Calculated properties

Formula & Symmetry & Case & Functional & Result \\
\hline
Sc$_3$PtGa$_5$ & No. 189 & - & PET-OMat-S (machine-learned potential) & bulk modulus 95 GPa \\
(110)-oriented ScRuIn surface & No. 107 & d$_{slab}$ = 11.8 Å & DFT-r2SCAN & mean distance to the nearest neighbour 2.697 Å; distance between the film's outermost nuclei 9.781 Å; shortest distance between two atoms 2.544 Å \\
Ni2MnGa & I4/mmm & (100) surface, 3.7 Å film & PET-OMat-S (machine-learned potential) & surface energy 1.7 J/m² \\
CrVP$_2$O$_8$F$_2$ & No. 2 & - & DFT-r2SCAN & largest spin moment on one atom 2.492 μB \\
delafossite CuGaO$_2$ & - & Na$_{\mathrm{Ga}}$ center, 14.3% Na doping & DFT-r2SCAN & net spin moment of the cell 2 μB; largest spin moment on one atom 0.261 μB \\
Mg$_3$Zn$_8$Al & No. 160 & Ca$_{\mathrm{Mg}}$ center (next to 1 Al, 3 Mg and 12 Zn), 16.7% Ca doping & MS-B86bl & density of states within about 0.4 eV of the Fermi level 0.317 states/eV per atom \\
Pt$_9$CuZn$_2$ & No. 123 & - & mTASK & density of states within about 0.4 eV of the Fermi level 0.694 states/eV per atom \\
Sc$_2$V$_2$O$_7$ & No. 12 & - & DFT-r2SCAN & largest spin moment on one atom 0.834 μB \\